## Lu₂N₃Y [Immm, #71]
r2SCAN results
frequency of the lowest Γ-point optical mode (negative values denote imaginary frequencies): 111.4 cm⁻¹

## MoRuV₂ [Fm3̄m, #225], at 4.5 GPa
MACE-MPA-0 (machine-learned potential) results
frequency of the lowest Γ-point optical mode (negative values denote imaginary frequencies): 195.0 cm⁻¹

## In₂N₅Sc₃ [I4/mmm, #139], +0.5% biaxial strain in the (001) plane
r2SCAN+D3(BJ) results
frequency of the lowest Γ-point optical mode (negative values denote imaginary frequencies): 112.6 cm⁻¹

## K₂NbO₆Ta [P4/mmm, #123], +1% biaxial strain in the (001) plane
PBEsol results
frequency of the lowest Γ-point optical mode (negative values denote imaginary frequencies): -222.9 cm⁻¹
mean electronic dielectric constant ε_∞: 6.070
isotropically averaged refractive index n(λ → ∞): 2.464
experiment: KTa0.5Nb0.5O3 (alloy): refractive index = 2.275 (film, at 488 nm)

## t-Te, at 1.5 GPa
PBE+D3(BJ) results
frequency of the lowest Γ-point optical mode (negative values denote imaginary frequencies): 78.59 cm⁻¹

## Al₄As₄GaP [R3m, #160]
PBEsol results
frequency of the lowest Γ-point optical mode (negative values denote imaginary frequencies): 50.79 cm⁻¹

## RuSiV [P31m, #157]
PET-OMat-S (machine-learned potential) results
remark: doubtful
frequency of the lowest Γ-point optical mode (negative values denote imaginary frequencies): 49.39 cm⁻¹

## tetragonal PtS
r2SCAN results
frequency of the lowest Γ-point optical mode (negative values denote imaginary frequencies): 108.0 cm⁻¹

## Li2PdIn [F-43m]
MACE-MPA-0 (machine-learned potential) results
frequency of the lowest Γ-point optical mode (negative values denote imaginary frequencies): 129.7 cm⁻¹

## Sb₂SeTe₂, free-standing 2D crystal
PBEsol results
frequency of the lowest Γ-point optical mode (negative values denote imaginary frequencies): 46.29 cm⁻¹

## Al₂B₂N₃Sb [P3m1, #156]
PET-OMat-S (machine-learned potential) results
frequency of the lowest Γ-point optical mode (negative values denote imaginary frequencies): 38.16 cm⁻¹

## CuIr [Cmmm, #65]
MACE-MPA-0 (machine-learned potential) results
frequency of the lowest Γ-point optical mode (negative values denote imaginary frequencies): -88.88 cm⁻¹

## CCrNb [P3m1, #156]
SevenNet-l3i5 (machine-learned potential) results
frequency of the lowest Γ-point optical mode (negative values denote imaginary frequencies): 155.7 cm⁻¹

## Cl₂CsK [R3̄m, #166], at 4 GPa
PBEsol results
frequency of the lowest Γ-point optical mode (negative values denote imaginary frequencies): 91.43 cm⁻¹
mean electronic dielectric constant ε_∞: 2.710
isotropically averaged refractive index n(λ → ∞): 1.646
double refraction (n_e − n_o): 0.012

## Bi₂SeTe [P3m1, #156]
GFN1-xTB (tight binding) results
frequency of the lowest Γ-point optical mode (negative values denote imaginary frequencies): 11.82 cm⁻¹

## Si [C2/m, #12], +1.6% biaxial strain in the (001) plane, other dimensions held
GFN1-xTB (tight binding) results
frequency of the lowest Γ-point optical mode (negative values denote imaginary frequencies): 93.03 cm⁻¹

## NiSi [Pmmn, #59], +1.2% uniaxial strain along [010]
MACE-MPA-0 (machine-learned potential) results
remark: doubtful: it relaxed to a cell whose proportions differ from the given one's by over 8%
frequency of the lowest Γ-point optical mode (negative values denote imaginary frequencies): 153.9 cm⁻¹

## Si₂Sr [P4₁32, #213], +2.25% biaxial strain in the (001) plane
PBEsol results
frequency of the lowest Γ-point optical mode (negative values denote imaginary frequencies): 61.03 cm⁻¹

## TlLuO2 [R-3m]
PBE results
frequency of the lowest Γ-point optical mode (negative values denote imaginary frequencies): 21.67 cm⁻¹

## CsAgMgSe2 [P-4m2]
PBEsol results
frequency of the lowest Γ-point optical mode (negative values denote imaginary frequencies): -64.15 cm⁻¹

## CuAgO [F-43m]
SevenNet-0 (machine-learned potential) results
frequency of the lowest Γ-point optical mode (negative values denote imaginary frequencies): 61.78 cm⁻¹

## Al2YLuO6 [P3m1]
SevenNet-l3i5 (machine-learned potential) results
frequency of the lowest Γ-point optical mode (negative values denote imaginary frequencies): 44.94 cm⁻¹

## GeO₈Si₂Sn [Immm, #71]
rigid-ion Morse (force field) results
frequency of the lowest Γ-point optical mode (negative values denote imaginary frequencies): -121.1 cm⁻¹

## cubic perovskite GeO₃Ti
PBEsol results
frequency of the lowest Γ-point optical mode (negative values denote imaginary frequencies): -241.5 cm⁻¹
mean electronic dielectric constant ε_∞: 9.699
isotropically averaged refractive index n(λ → ∞): 3.114
double refraction (n_e − n_o): 0.000

## Hf₃Nb₂ [P3m1, #156]
MACE-MPA-0 (machine-learned potential) results
frequency of the lowest Γ-point optical mode (negative values denote imaginary frequencies): -102.1 cm⁻¹

## O₃PbZr [Amm2, #38], -3% biaxial strain in the (100) plane
PET-MAD-S 1.6 (machine-learned potential) results
frequency of the lowest Γ-point optical mode (negative values denote imaginary frequencies): -114.0 cm⁻¹

## HfTiS4 [P-3m1], +2.4% uniaxial strain along [0001], other dimensions held
PBE+D3(BJ) results
frequency of the lowest Γ-point optical mode (negative values denote imaginary frequencies): 13.81 cm⁻¹

## CoNiSi₂ [P4/mmm, #123]
GFN1-xTB (tight binding) results
frequency of the lowest Γ-point optical mode (negative values denote imaginary frequencies): 74.14 cm⁻¹

## HfZr [P6̄m2, #187], +1% biaxial strain in the (0001) plane
LDA results
frequency of the lowest Γ-point optical mode (negative values denote imaginary frequencies): 75.88 cm⁻¹

## Ag₂CoCu₂ [R3m, #160]
MACE-MPA-0 (machine-learned potential) results
frequency of the lowest Γ-point optical mode (negative values denote imaginary frequencies): 48.11 cm⁻¹

## rock-salt GaN [Fm-3m], -4.5% biaxial strain in the (001) plane
SevenNet-0+D3(BJ) (machine-learned potential) results
frequency of the lowest Γ-point optical mode (negative values denote imaginary frequencies): -268.9 cm⁻¹

## In₂SSe [R3m, #160], +1.5% biaxial strain in the (0001) plane
PET-OMAD-S+D3(BJ) (machine-learned potential) results
frequency of the lowest Γ-point optical mode (negative values denote imaginary frequencies): 30.42 cm⁻¹